First-principles data

* tetragonal Co₅Al₄Ge in P4/mmm, +0.5% uniaxial strain along [001]: DFT (r2SCAN) mean transverse strain ε_trans -0.158 %